DFT results

Ge3C (space group P3m1), (11-20) surface, 3.6 Å film / GGA-PBE / ionization potential 4.63 eV